Calculated properties

Task: estimate the harmonic transition-state theory on rev-vdW-DF2 result for N₂H₄(a) → 2 NH₂(a) over Ru(10-11) (remark: this method missed its lab check on barriers).
Answer: log10(k1/s⁻¹), forward step, T = 200 °C 10.0, log10(k1/s⁻¹), forward step, T = 300 °C 10.5, log10(k1/s⁻¹), forward step, T = 400 °C 10.9, 300 °C reverse rate constant per site at unit coverages, log10(k/s⁻¹) -8.3 and log10 of the reactive sticking probability at 300 °C 0.0

Task: estimate the harmonic transition-state theory on r2SCAN+rVV10//rev-vdW-DF2 result for splitting of an adsorbed CH species into atomic C and atomic H, both adsorbed on Mo(111) (remark: the same calculation in rev-vdW-DF2 missed its lab check on barriers).
Answer: log10(k1/s⁻¹), forward step, T = 200 °C 6.2, log10(k1/s⁻¹), forward step, T = 300 °C 7.5, log10(k1/s⁻¹), forward step, T = 400 °C 8.4 and 300 °C reverse rate constant per site at unit coverages, log10(k/s⁻¹) 6.4

Task: estimate the harmonic transition-state theory on optB88-vdW//rev-vdW-DF2 result for the reaction cyclo[C(CH3)CH2CH2CHCH]* → MeCpH* + H* on Rh(111) (MeCpH: 1-methylcyclopentadiene) (remark: the same calculation in rev-vdW-DF2 missed its lab check on barriers; the saddle is mainly another motion than the bond's breaking).
Answer: log10(k1/s⁻¹), forward step, T = 200 °C 8.9, log10(k1/s⁻¹), forward step, T = 300 °C 9.5, log10(k1/s⁻¹), forward step, T = 400 °C 10.0 and 300 °C reverse rate constant per site at unit coverages, log10(k/s⁻¹) 5.6

Task: estimate the harmonic transition-state theory on r2SCAN+rVV10//rev-vdW-DF2 result for the reaction CHC* → C2* + H* on Hf/N-terminated HfN(100) (remark: the same calculation in rev-vdW-DF2 missed its lab check on barriers; the program warned about an electronic state).
Answer: log10(k1/s⁻¹), forward step, T = 200 °C -1.6, log10(k1/s⁻¹), forward step, T = 300 °C 1.0, log10(k1/s⁻¹), forward step, T = 400 °C 2.8 and 300 °C reverse rate constant per site at unit coverages, log10(k/s⁻¹) 1.4

Q: What does harmonic transition-state theory on RPBE//rev-vdW-DF2 give for c-[C(C)CCHCHCH]* → CCHCHCHCC* on Ir(111)?
A: The log10(k1/s⁻¹), forward step, T = 200 °C is 5.7, the log10(k1/s⁻¹), forward step, T = 300 °C is 7.2, the log10(k1/s⁻¹), forward step, T = 400 °C is 8.2 and the log10 of the reverse rate coefficient in s⁻¹ at 300 °C is 2.2.

Task: estimate the harmonic transition-state theory on rev-vdW-DF2 result for the dissociation step *CHNH → *CH + *NH on the (110) facet of CoSi₂ terminated by both Co and Si (remark: this method missed its lab check on barriers).
Answer: log10(k1/s⁻¹), forward step, T = 200 °C 3.3, log10(k1/s⁻¹), forward step, T = 300 °C 5.0, log10(k1/s⁻¹), forward step, T = 400 °C 6.2 and 300 °C reverse rate constant per site at unit coverages, log10(k/s⁻¹) -0.4

Q: What does harmonic transition-state theory on r2SCAN+rVV10//rev-vdW-DF2 give for the elementary step CH₂C(CH)CH* → CH₂C(C)CH* + H* on the Ru/Si-terminated (110) surface of RuSi in the CsCl structure type (remark: the same calculation in rev-vdW-DF2 missed its lab check on barriers)?
A: The log10(k1/s⁻¹), forward step, T = 200 °C is 6.9, the log10(k1/s⁻¹), forward step, T = 300 °C is 8.0, the log10(k1/s⁻¹), forward step, T = 400 °C is 8.7 and the 300 °C reverse rate constant per site at unit coverages, log10(k/s⁻¹) is 10.7.

Q: What does harmonic transition-state theory on r2SCAN+rVV10//rev-vdW-DF2 give for the reaction O2* → 2 O* on Si-terminated hexagonal MoSi2(10-11) (remark: the same calculation in rev-vdW-DF2 missed its lab check on barriers; it probably has a faster way to split)?
A: The log10(k1/s⁻¹), forward step, T = 200 °C is 12.7, the log10(k1/s⁻¹), forward step, T = 300 °C is 12.7, the log10(k1/s⁻¹), forward step, T = 400 °C is 12.8 and the log10 of the reactive sticking probability at 300 °C is 0.0.

Q: What does harmonic transition-state theory on rev-vdW-DF2 give for SiF₂(a) → SiF(a) + F(a) on Si-terminated C54-TiSi₂(111) with 17.6 atoms/nm² of predeposited Si (1.36 nm² cell) (remark: this method missed its lab check on clean surfaces' barriers; the surface itself rearranges; the layer rearranges into a lower form than its reference; the layer has a lower arrangement that the search missed; the barrier may be far too high, as the path may not begin at the reactant's lowest pose; the search may have missed a lower arrangement of the layer)?
A: The log10(k1/s⁻¹), forward step, T = 200 °C is -3.6, the log10(k1/s⁻¹), forward step, T = 300 °C is -0.7, the log10(k1/s⁻¹), forward step, T = 400 °C is 1.3 and the 300 °C reverse rate constant per site at unit coverages, log10(k/s⁻¹) is 1.8.

Q: What does harmonic transition-state theory on RPBE//rev-vdW-DF2 give for loss of one H atom from adsorbed CH₃NCH to the surface, forming CH₂NCH* and H*, on Al-terminated CuAl₂(001) (θ phase)?
A: The log10(k1/s⁻¹), forward step, T = 200 °C is 3.3, the log10(k1/s⁻¹), forward step, T = 300 °C is 4.8, the log10(k1/s⁻¹), forward step, T = 400 °C is 5.9 and the 300 °C reverse rate constant per site at unit coverages, log10(k/s⁻¹) is 7.4.

Q: What does harmonic transition-state theory on RPBE//rev-vdW-DF2 give for the reaction AlH(acac)* → AlH* + acac* on Al/Co-terminated CoAl(110) (acac: acetylacetonate) (remark: a much lower path may exist; an earlier saddle may be higher)?
A: The log10(k1/s⁻¹), forward step, T = 200 °C is -18.7, the log10(k1/s⁻¹), forward step, T = 300 °C is -13.3, the log10(k1/s⁻¹), forward step, T = 400 °C is -9.6 and the 300 °C reverse rate constant per site at unit coverages, log10(k/s⁻¹) is 6.0.

Task: estimate the harmonic transition-state theory on r2SCAN+rVV10//rev-vdW-DF2 result for CH₂CHC(a) → CHCHC(a) + H(a) on Al₃Sc(111)-Al/Sc (remark: the same calculation in rev-vdW-DF2 missed its lab check on barriers).
Answer: log10(k1/s⁻¹), forward step, T = 200 °C 7.9, log10(k1/s⁻¹), forward step, T = 300 °C 8.8, log10(k1/s⁻¹), forward step, T = 400 °C 9.4 and 300 °C reverse rate constant per site at unit coverages, log10(k/s⁻¹) 6.2

Q: What does harmonic transition-state theory on rev-vdW-DF2 give for the dissociation of Ta(NH)Br₃* into TaNBr₃* and H* on N-terminated ε-TaN(10-11) (remark: this method missed its lab check on barriers)?
A: The log10(k1/s⁻¹), forward step, T = 200 °C is 8.3, the log10(k1/s⁻¹), forward step, T = 300 °C is 9.1, the log10(k1/s⁻¹), forward step, T = 400 °C is 9.7 and the 300 °C reverse rate constant per site at unit coverages, log10(k/s⁻¹) is -1.2.

Task: estimate the harmonic transition-state theory on optB88-vdW//rev-vdW-DF2 result for the reaction Al(CH3CH(CH2)CH3)2(N(CH3)2)* → Al(CH3CH(CH2)CH3)(N(CH3)2)* + CH3CH(CH2)CH3* on Al-terminated Al3Ta(110) (remark: the same calculation in rev-vdW-DF2 missed its lab check on barriers; the saddle is mainly another motion than the bond's breaking).
Answer: log10(k1/s⁻¹), forward step, T = 200 °C 11.8, log10(k1/s⁻¹), forward step, T = 300 °C 11.9, log10(k1/s⁻¹), forward step, T = 400 °C 12.1, 300 °C reverse rate constant per site at unit coverages, log10(k/s⁻¹) 9.8 and log10 of the reactive sticking probability at 300 °C 0.0

Task: estimate the harmonic transition-state theory on r2SCAN+rVV10//rev-vdW-DF2 result for AlH(CH₃)₂I* → AlH(CH₃)I* + CH₃* on Al-terminated Al₃Ti(110) (remark: the same calculation in rev-vdW-DF2 missed its lab check on barriers; a bond is so stretched that an adsorbate may be little more than its pieces; only an estimate, as no saddle converged).
Answer: log10(k1/s⁻¹), forward step, T = 200 °C 11.0, log10(k1/s⁻¹), forward step, T = 300 °C 11.2 and log10(k1/s⁻¹), forward step, T = 400 °C 11.4

Task: estimate the harmonic transition-state theory on optB88-vdW//rev-vdW-DF2 result for the elementary step CHNH* + * → CNH* + H* on RuAl(100) with Al termination (remark: the same calculation in rev-vdW-DF2 missed its lab check on barriers).
Answer: log10(k1/s⁻¹), forward step, T = 200 °C 2.4, log10(k1/s⁻¹), forward step, T = 300 °C 4.2, log10(k1/s⁻¹), forward step, T = 400 °C 5.5 and 300 °C reverse rate constant per site at unit coverages, log10(k/s⁻¹) 9.3

Task: estimate the harmonic transition-state theory on r2SCAN+rVV10//rev-vdW-DF2 result for the reaction HCl* + O* → OH* + Cl* on Si-terminated TaSi2(10-12) (remark: the same calculation in rev-vdW-DF2 missed its lab check on barriers; the surface itself rearranges).
Answer: log10 of the forward rate constant in s⁻¹ at 200 °C, per site at unit coverages 8.6, log10 of the forward rate constant in s⁻¹ at 300 °C, per site at unit coverages 9.0, log10 of the forward rate constant in s⁻¹ at 400 °C, per site at unit coverages 9.3 and 300 °C reverse rate constant per site at unit coverages, log10(k/s⁻¹) 3.0

Task: estimate the harmonic transition-state theory on RPBE//rev-vdW-DF2 result for SiCl₂F₂* → SiCl₂F* + F* on the Si-terminated tetragonal WSi₂(112) surface (remark: the reactant is unbound in this method, so this means little).
Answer: log10(k1/s⁻¹), forward step, T = 200 °C -2.8, log10(k1/s⁻¹), forward step, T = 300 °C -0.1 and log10(k1/s⁻¹), forward step, T = 400 °C 1.7